crystal & method & remark & total energy with respect to the Imma structure [meV per atom] \\
\hline
cubic BaSnO$_{3}$ & DFT-PBE & doubtful: it includes the strain energy of another functional's geometry & 0.01 \\